Within DFT (r2SCAN), F_i migration in cubic iridium [Fm-3m, #225] (at the top of the highest barrier on the 3D diffusion pathway, 6 Ir neighboring F) is found to have a minimum F-Ir distance of 1.97 Å, a F offset from the nearest ideal Ir position of 1.58 Å and a jump length of F of 1.93 Å.